Simulation summary

Calculations on an ordered monolayer of the thiol C11H25NS (R-SH → RS* + ½ H2, R = 11-aminoundecyl) on Cu(111) (clean surface) (4.55 molecules/nm², 1 per cell) with rev-vdW-DF2 (remark: not checked against measurements) yield a substrate workfunction (WF) before SAM deposition of 5.06 eV.